Relaxed structures from a DFT study of Zr(NMe2)4 adsorbed on bare Pd(111)

They can include metastable forms and reference structures, such as a clean host or a free molecule. Learned potentials proposed many of the starting structures, and made any amorphous part.

A slab (C8H24N4Pd64Zr), relaxed in r2SCAN+rVV10 with the first 32 atoms held:
101
Lattice="11.0037 0 0 -5.5019 9.5295 0 0 0 31" pbc="T T F"
Pd 0 1.589 5
Pd 2.751 1.589 5
Pd 5.503 1.589 5
Pd 8.254 1.589 5
Pd -1.375 3.971 5
Pd 1.375 3.971 5
Pd 4.127 3.971 5
Pd 6.878 3.971 5
Pd -2.751 6.354 5
Pd 0 6.354 5
Pd 2.751 6.354 5
Pd 5.503 6.354 5
Pd -4.127 8.736 5
Pd -1.375 8.736 5
Pd 1.375 8.736 5
Pd 4.127 8.736 5
Pd 1.375 0.794 7.246
Pd 4.127 0.794 7.246
Pd 6.878 0.794 7.246
Pd 9.629 0.794 7.246
Pd 0 3.177 7.246
Pd 2.751 3.177 7.246
Pd 5.503 3.177 7.246
Pd 8.254 3.177 7.246
Pd -1.375 5.559 7.246
Pd 1.375 5.559 7.246
Pd 4.127 5.559 7.246
Pd 6.878 5.559 7.246
Pd -2.751 7.942 7.246
Pd 0 7.942 7.246
Pd 2.751 7.942 7.246
Pd 5.503 7.942 7.246
Pd 6.886 2.378 9.446
Pd -1.372 2.389 9.464
Pd 1.373 2.38 9.45
Pd 4.13 2.381 9.458
Pd -2.74 4.794 9.498
Pd -0.002 4.79 9.5
Pd 2.753 4.765 9.459
Pd 5.506 4.766 9.459
Pd -4.099 7.14 9.504
Pd 1.354 7.137 9.503
Pd 4.128 7.152 9.453
Pd -5.491 9.525 9.468
Pd -2.728 9.509 9.506
Pd -0.02 9.507 9.502
Pd 2.747 9.525 9.464
Pd -1.371 7.146 9.701
Pd -0.001 1.581 11.729
Pd 2.737 1.617 11.689
Pd 5.53 1.617 11.688
Pd 8.273 1.579 11.723
Pd -1.369 3.938 11.714
Pd 1.398 3.942 11.695
Pd 6.869 3.937 11.687
Pd 4.132 3.972 11.725
Pd 2.792 6.353 11.702
Pd 5.471 6.356 11.696
Pd -4.145 8.749 11.728
Pd 1.41 8.748 11.717
Pd 4.134 8.742 11.731
Pd -2.806 6.32 11.945
Pd 0.065 6.319 11.948
Pd -1.368 8.795 11.965
H 5.371 1.522 13.964
H 2.972 1.572 13.984
H 1.395 4.17 13.995
H 6.79 4.21 13.965
N -3.23 6.084 14.068
N 0.478 6.079 14.072
H 2.589 6.269 14.138
H 5.67 6.36 14.114
N -1.367 9.336 14.124
H 6.242 0.009 14.234
H 2.036 0.091 14.216
H -0.358 4.135 14.217
H 8.54 4.111 14.202
H -4.397 7.847 14.234
H 1.713 7.796 14.214
Zr -1.376 7.186 14.251
C 2.962 0.593 14.501
C 5.334 0.552 14.5
C 0.548 4.681 14.493
C 7.652 4.686 14.474
C 1.686 6.756 14.547
C 6.588 6.8 14.544
H 2.951 0.791 15.582
H 5.342 0.771 15.577
H 0.709 4.613 15.578
H 7.477 4.612 15.556
H 1.734 6.719 15.645
H 6.527 6.742 15.641
H -1.418 5.117 16.292
N -1.383 7.231 16.345
H -1.347 9.264 16.872
C -1.415 5.943 17.009
C -1.372 8.28 17.335
H -2.311 5.83 17.639
H -0.541 5.8 17.663
H -2.263 8.237 17.981
H -0.496 8.2 17.998

A slab (C8H24N4Pd64Zr), relaxed in rev-vdW-DF2 with the first 32 atoms held:
101
Lattice="11.0752 0 0 -5.5376 9.5914 0 0 0 31.2015" pbc="T T F"
Pd 0 1.599 5.032
Pd 2.769 1.599 5.032
Pd 5.539 1.599 5.032
Pd 8.308 1.599 5.032
Pd -1.384 3.997 5.032
Pd 1.384 3.997 5.032
Pd 4.154 3.997 5.032
Pd 6.923 3.997 5.032
Pd -2.769 6.395 5.032
Pd 0 6.395 5.032
Pd 2.769 6.395 5.032
Pd 5.539 6.395 5.032
Pd -4.154 8.793 5.032
Pd -1.384 8.793 5.032
Pd 1.384 8.793 5.032
Pd 4.154 8.793 5.032
Pd 1.384 0.799 7.293
Pd 4.154 0.799 7.293
Pd 6.923 0.799 7.293
Pd 9.692 0.799 7.293
Pd 0 3.198 7.293
Pd 2.769 3.198 7.293
Pd 5.539 3.198 7.293
Pd 8.308 3.198 7.293
Pd -1.384 5.595 7.293
Pd 1.384 5.595 7.293
Pd 4.154 5.595 7.293
Pd 6.923 5.595 7.293
Pd -2.769 7.994 7.293
Pd 0 7.994 7.293
Pd 2.769 7.994 7.293
Pd 5.539 7.994 7.293
Pd -0.002 0.002 9.536
Pd 2.766 0.001 9.529
Pd -1.388 2.403 9.529
Pd 1.381 2.404 9.531
Pd 2.77 4.792 9.529
Pd 5.535 4.797 9.533
Pd 8.302 4.793 9.528
Pd -4.153 7.195 9.531
Pd 4.149 7.194 9.528
Pd 2.769 9.59 9.526
Pd 5.535 0.013 9.571
Pd 4.168 2.387 9.577
Pd 6.904 2.386 9.573
Pd -0.002 4.819 9.576
Pd -1.372 7.188 9.568
Pd 1.369 7.187 9.568
Pd -0.002 1.597 11.811
Pd 2.743 1.596 11.795
Pd 8.328 1.589 11.791
Pd -1.39 3.985 11.798
Pd 1.386 3.989 11.804
Pd 4.149 4.003 11.801
Pd 6.922 4.006 11.794
Pd -2.788 6.4 11.791
Pd 2.786 6.395 11.792
Pd 5.535 6.397 11.806
Pd -4.16 8.793 11.806
Pd -1.408 8.792 11.817
Pd 1.402 8.791 11.815
Pd 4.154 8.79 11.804
Pd 5.534 1.585 11.988
Pd 0 6.407 11.987
H 3.152 8.136 14.049
H -3.149 9.438 14.042
N 5.552 1.571 14.096
N -0.013 6.441 14.093
H 7.668 1.732 14.243
H 3.448 1.862 14.242
H 6.801 3.307 14.19
H -1.262 4.708 14.214
H 2.089 6.142 14.236
H -2.13 6.282 14.242
Zr 0.001 8.804 14.221
H 4.411 3.368 14.316
H 1.12 4.641 14.328
C 4.387 2.298 14.616
C 6.758 2.261 14.571
C 1.15 5.714 14.617
C -1.22 5.759 14.578
C 3.066 8.498 15.092
C -3.063 9.09 15.089
H -3.723 8.203 15.194
H 3.733 9.381 15.186
N -1.688 8.767 15.419
N 1.693 8.837 15.413
H 2.07 0.296 15.747
H 4.384 2.249 15.724
H 6.748 2.312 15.677
H -1.212 5.726 15.686
H 1.156 5.774 15.725
H 3.462 7.706 15.761
C -1.594 8.254 16.777
C 1.6 9.372 16.762
H 7.866 0.603 16.912
H -2.316 7.429 16.937
H 6.137 0.189 16.971
H -0.59 7.857 16.993
H 1.82 8.6 17.528
H -1.821 9.037 17.53

A slab (C8H24N4Pd64Zr), relaxed in vdW-DF2 with the first 32 atoms held:
101
Lattice="11.5682 0 0 -5.7841 10.0183 0 0 0 32.5903" pbc="T T F"
Pd 0 1.671 5.256
Pd 2.892 1.671 5.256
Pd 5.785 1.671 5.256
Pd 8.677 1.671 5.256
Pd -1.446 4.175 5.256
Pd 1.445 4.175 5.256
Pd 4.339 4.175 5.256
Pd 7.231 4.175 5.256
Pd -2.892 6.68 5.256
Pd 0 6.68 5.256
Pd 2.892 6.68 5.256
Pd 5.785 6.68 5.256
Pd -4.339 9.184 5.256
Pd -1.446 9.184 5.256
Pd 1.445 9.184 5.256
Pd 4.339 9.184 5.256
Pd 1.445 0.835 7.618
Pd 4.339 0.835 7.618
Pd 7.231 0.835 7.618
Pd 10.123 0.835 7.618
Pd 0 3.34 7.618
Pd 2.892 3.34 7.618
Pd 5.785 3.34 7.618
Pd 8.677 3.34 7.618
Pd -1.446 5.844 7.618
Pd 1.445 5.844 7.618
Pd 4.339 5.844 7.618
Pd 7.231 5.844 7.618
Pd -2.892 8.349 7.618
Pd 0 8.349 7.618
Pd 2.892 8.349 7.618
Pd 5.785 8.349 7.618
Pd 1.444 2.51 9.945
Pd 10.116 2.508 9.944
Pd 2.894 5.003 9.943
Pd 5.782 5.01 9.948
Pd 8.673 5.008 9.941
Pd -4.336 7.515 9.946
Pd 4.333 7.514 9.943
Pd 2.885 10.011 9.95
Pd -0.001 0.002 9.953
Pd 5.782 0.012 10.014
Pd 4.361 2.488 10.008
Pd 7.206 2.486 10.004
Pd -0.001 5.043 10.007
Pd -1.427 7.511 10.005
Pd 1.425 7.51 10.003
Pd -2.886 10.012 9.951
Pd -0.001 1.665 12.327
Pd 2.86 1.665 12.302
Pd 8.705 1.654 12.302
Pd -1.451 4.157 12.303
Pd 1.45 4.161 12.313
Pd 4.335 4.186 12.311
Pd 7.235 4.186 12.299
Pd -2.915 6.689 12.301
Pd 2.917 6.68 12.298
Pd 5.784 6.683 12.321
Pd -4.343 9.183 12.318
Pd 4.341 9.18 12.316
Pd -1.46 9.185 12.385
Pd 1.458 9.182 12.382
Pd 5.777 1.655 12.569
Pd 0.003 6.693 12.569
N 5.788 1.568 14.759
N -0.005 6.778 14.757
H 3.148 8.501 14.774
H -3.149 9.838 14.772
H 7.91 1.759 14.921
H 3.679 1.885 14.908
H 7.037 3.308 14.938
H -1.255 5.04 14.946
H 2.103 6.453 14.903
H -2.127 6.589 14.922
Zr 0.001 9.182 14.897
H 4.643 3.363 15.056
H 1.133 4.978 15.055
C 4.606 2.294 15.305
C 7.007 2.261 15.269
C 1.175 6.047 15.303
C -1.224 6.088 15.271
C 3.077 8.867 15.801
C -3.074 9.482 15.802
H -3.73 8.603 15.895
H 3.738 9.743 15.885
N -1.684 9.142 16.146
N 1.689 9.22 16.142
H 4.594 2.196 16.401
H 6.997 2.257 16.367
H -1.214 6.098 16.37
H 1.19 6.147 16.398
H 2.315 0.249 16.466
H 3.467 8.086 16.471
C -1.616 8.625 17.524
C 1.627 9.75 17.516
H 6.423 0.134 17.745
H 8.14 0.543 17.653
H -2.339 7.81 17.669
H -0.625 8.232 17.756
H 1.859 8.97 18.257
H -1.854 9.409 18.259
